Formula  Symmetry  Method  Longitudinal modulus M passed to AMSET [GPa]
orthorhombic Y3AlO6  Cmc21  strained cells' stresses (r²SCAN)  247
monoclinic Mo2SbAs3O12  Pm  strained cells' stresses (r²SCAN)  90